## InGaZnO$_4$ (amorphous), O atom (bonded to 1 In, 1 Ga and 1 Zn; 2.82 Å from the defect) at interstitial H (charge -1; as a hydroxyl; nearest metals Zn at 2.4 Å, Ga at 2.5 Å, Ga at 2.5 Å, In at 2.7 Å and Zn at 3.2 Å)
LAK on r²SCAN geometries results
remark: such values missed their lab check; a learned potential made the glass; metals trap two of the electrons, and in HSE06 such forms are almost never as stable as charge +1; includes a lasting rearrangement of the glass
quadrupole coupling C_Q of ¹⁷O: 4.87 MHz